DFT results

r2SCAN run on orthorhombic Ag3Y6Al2In (Immm, No. 71), in the Mg3Y6Al2In lattice finished: electronic density of states near the Fermi level (within about 0.4 eV) = 0.633 states/eV per atom
r2SCAN run on monoclinic HfTaSe4 (C2/m, No. 12) finished: electronic density of states near the Fermi level (within about 0.4 eV) = 0.338 states/eV per atom
SOGGA run on Mg2ZnBe3As3H3 (R3) finished: electronic density of states near the Fermi level (within about 0.4 eV) = 0.128 states/eV per atom
LDA run on orthorhombic HfPt2 (Fmmm, No. 69) finished: electronic density of states near the Fermi level (within about 0.4 eV) = 0.642 states/eV per atom
SCAN+rVV10 run on triclinic Pt10GaSn (P-1, No. 2) finished: electronic density of states near the Fermi level (within about 0.4 eV) = 0.785 states/eV per atom
SG4 run on orthorhombic BaMgAu2Sn (F222, No. 22) finished: electronic density of states near the Fermi level (within about 0.4 eV) = 0.500 states/eV per atom
PBEsol run on rhombohedral Cu3S2 (R32, No. 155) finished: electronic density of states near the Fermi level (within about 0.4 eV) = 0.717 states/eV per atom
WC run on tetragonal YRhSi (P4/nmm, No. 129) finished: electronic density of states near the Fermi level (within about 0.4 eV) = 0.677 states/eV per atom